Formula & Symmetry & System & Method & Remark & Work function [eV] \\
\hline
MgAl2H8 (magnesium tetrahydroaluminate) & - & Pb_Al in a sheet, 1 out of 8 & DFT-PBE & doubtful & 4.34 \\
Ti3MoSi2C6 (100) surface & C2 & film 4.8 angstroms in thickness & r2SCAN+D3(BJ) & - & 4.25 \\